First-principles data

Within r²SCAN ΔSCF on r²SCAN+rVV10 geometries, a surface Ti atom (bonded to 7 Si, and to O and C of the adsorbate; 0.1 Å above the adsorbate-free surface's top heavy atom) beside intact adsorbed CoCp(CO)2 on bare C54-phase TiSi$_{2}$(001) (adsorbate coverage of 0.64 per nm²) (remark: its lab check passed, but had no case like this; the thin slab distorts; the surface is metastable, as it has a lower form; at best metastable, as a reacted form is lower; a bond of the surface opens) is found to have a titanium 2p3/2 core-electron binding energy shift (ΔCEBE) from the same level in the substrate of 0.68 eV, an initial-state component of the Ti 2p3/2 binding energy shift with respect to the substrate line of 0.92 eV and a final-state contribution to the Ti 2p3/2 core-level shift relative to the substrate peak of -0.24 eV.

Within HSE06 ΔSCF on r²SCAN+rVV10 geometries, a surface Ti atom (bonded to F and 5 O; 1.8 Å below the surface's top heavy atom; one of 6 alike) of TiO$_{2}$(110) (rutile, fluorinated, 5.2 terminal F nm⁻² + 5.2 bridging F nm⁻²) (remark: its lab check passed, but had no case like this; one of several forms of this termination; the surface is metastable, as it has a lower form; less sure for a transition metal in a compound) is found to have a titanium 2p3/2 core-electron binding energy shift (ΔCEBE) from the same level in the substrate of 0.32 eV.

A surface Ti atom (bonded to 5 N, and to F of the adsorbate; level with the adsorbate-free surface's top heavy atom; Ti-N 2.08 to 2.18 Å, Ti-adsorbate F 2.07 Å; one of 2 alike) beside intact adsorbed WF6 on bare TiN(100) surface (adsorbate coverage of 0.86 per nm²) was studied in r²SCAN ΔSCF on r²SCAN+rVV10 geometries (remark: its lab check passed, but had no case like this), where its titanium 2p3/2 core-electron binding energy shift (ΔCEBE) from the same level in the substrate equals 0.13 eV, its initial-state component of the Ti 2p3/2 binding energy shift with respect to the substrate line equals 0.10 eV and its final-state contribution to the Ti 2p3/2 core-level shift relative to the substrate peak equals 0.03 eV.

Within PBEsol ΔSCF on r²SCAN+rVV10 geometries, a Ti atom (bonded to 4 N, and to 2 Si of the surface) of intact adsorbed Ti(NMe2)4 on bare Si(100) slab with p(2×2) dimer buckling (adsorbate coverage of 0.85 per nm²) (remark: not checked against measurements; partly dissociated, with a bond stretched by over 18%; less sure, as electrons probably drifted into a level that the hole pulls down; less sure for a transition metal in a compound) is found to have a core-level Ti 2p3/2 binding-energy shift (relative to Ti bonded to 4 N in gaseous Ti(NMe2)4) of 0.02 eV.

A Ti atom (bonded to 4 Cl, and to Ru of the surface) of intact adsorbed TiCl4 on bare (0001)-oriented ruthenium surface (adsorbate coverage of 0.99 per nm²) was studied in r²SCAN ΔSCF on r²SCAN+rVV10 geometries (remark: not checked against measurements; less sure for a transition metal in a compound), where its ΔBE(Ti 2p3/2) vs. Ti bonded to 4 Cl in gas-phase TiCl$_{4}$, after adding the work function Φ of the adsorbate-free surface equals -5.30 eV, its initial-state component of the Ti 2p3/2 XPS chemical shift with respect to Ti coordinated by 4 Cl in gaseous TiCl$_{4}$, after addition of the adsorbate-free substrate's work function equals -1.76 eV and its core-hole relaxation component of the titanium 2p3/2 binding energy shift relative to Ti bonded to 4 Cl in an isolated TiCl$_{4}$ molecule, vacuum-aligned by adding the work function of the adsorbate-free slab equals -3.54 eV.

Within RPBE ΔSCF on r²SCAN+rVV10 geometries, a Ti atom (bonded to 4 N, and to Co of the surface) of intact adsorbed Ti(NMe2)4 on bare CoSi2(111), ending in a Si-Co-Si trilayer (coverage 0.91 per nm²) (remark: not checked against measurements; less sure for a transition metal in a compound) is found to have a core-level Ti 2p3/2 binding-energy shift (relative to Ti bonded to 4 N in gaseous Ti(NMe2)4, after adding the adsorbate-free surface's work function) of -0.13 eV.

Within PBEsol ΔSCF on r²SCAN+rVV10 geometries, a Ti atom (in Cl3Ti; bonded to 3 Cl, and to 2 O of the surface) of the adsorbed product of the step TiCl4 → TiCl3* + Cl* on Mo(110) slab with a p(2×1) array of O adatoms in threefold-coordinated hollows (½ monolayer) (adsorbate coverage of 0.89 per nm²) (remark: not checked against measurements; the product may have lower forms; less sure for a transition metal in a compound) is found to have a ΔBE(Ti 2p3/2) vs. Ti bonded to 4 Cl in gas-phase TiCl$_{4}$, after adding the work function Φ of the adsorbate-free surface of -3.86 eV.

A Ti atom (in Cl3Ti; bonded to 3 Cl, and to 3 Rh of the surface) of the adsorbed product of the step TiCl4 → TiCl3* + Cl* on bare (111)-oriented rhodium surface (adsorbate coverage of 1.01 per nm²) was studied in r²SCAN ΔSCF on r²SCAN+rVV10 geometries (remark: not checked against measurements; the product may have lower forms; less sure for a transition metal in a compound), where its ΔBE(Ti 2p3/2) vs. Ti bonded to 4 Cl in gas-phase TiCl$_{4}$, after adding the work function Φ of the adsorbate-free surface equals -4.74 eV, its initial-state component of the Ti 2p3/2 XPS chemical shift with respect to Ti coordinated by 4 Cl in gaseous TiCl$_{4}$, after addition of the adsorbate-free substrate's work function equals -1.39 eV and its core-hole relaxation component of the titanium 2p3/2 binding energy shift relative to Ti bonded to 4 Cl in an isolated TiCl$_{4}$ molecule, vacuum-aligned by adding the work function of the adsorbate-free slab equals -3.35 eV.